Calculated properties

- ZrNbGaGe3 (C2): r2SCAN V/N 17.1 Å³/atom